Computed values

Formula	Space group	System	Functional	Calculated band gap [eV]
Ba₂OsGaO₆	Fm3̄m	on the lattice of Sr2OsGaO6	HSEsol	1.8